Computed values

An N atom (in C6H18N3Sn; bonded to 2 C and Sn, and to Cu of the surface) of reacted Sn(NMe2)4 (split into C6H18N3Sn (on Cu) and C2H6N (on Cu)) on bare Cu(100) (coverage 0.99 per nm²) was studied in PBEsol ΔSCF on r²SCAN+rVV10 geometries (remark: not checked against measurements; other products may be lower), where its Fermi-referenced nitrogen 1s binding energy plus the adsorbate-free surface's work function, minus the 1s binding energy of nitrogen bonded to 2 C and Sn in gaseous Sn(NMe2)4 equals -0.67 eV.